Calculated properties

| formula | case | theory | remark | energy of the transition state less that on the clean surface, both relative to the gas [eV] |
|---|---|---|---|---|
| the reaction Mo(N(CH3)2)4* → Mo(CH3NCH2)(N(CH3)2)3* + H* on Mo(110) precovered with 9.1 CO per nm² | 1.75 nm² cell | r²SCAN+rVV10//rev-vdW-DF2 | the same calculation in rev-vdW-DF2 missed its lab check on clean surfaces' barriers; it binds differently on the clean surface | 1.27 |
| the reaction Ru(Me-amd)2(CO)2* → Ru(CH3NC(CH3)NCH2)(Me-amd)(CO)2* + H* on Ru(10-15) precovered with 10.6 B per nm² | 1.69 nm² cell, Me-amd: N,N'-dimethylacetamidinate | RPBE//rev-vdW-DF2 | the barrier may be far too high, as the path may not begin at the reactant's lowest pose; the surface itself rearranges; the search may have missed a lower arrangement of the layer; it binds differently on the clean surface | 0.90 |
| the reaction Ir(MeCp)(chd)* → Ir(cyclo[CH2CHCHCHCHCH])(MeCp)* + H* on Ir(211) precovered with 1.6 (MeCp) per nm² | 1.82 nm² cell, chd: 1,3-cyclohexadiene | RPBE//rev-vdW-DF2 | the clean surface's value is doubtful; it binds differently on the clean surface | 3.23 |
| reaction Rh(Me-amd)(CO)2* → Rh(CO)2* + Me-amd* on Rh(111) precovered with 5.7 NH per nm² | 1.57 nm² cell, Me-amd: N,N'-dimethylacetamidinate | RPBE//rev-vdW-DF2 | the barrier may be too high, as the path starts above the reactants' lowest state; it binds differently on the clean surface | 1.40 |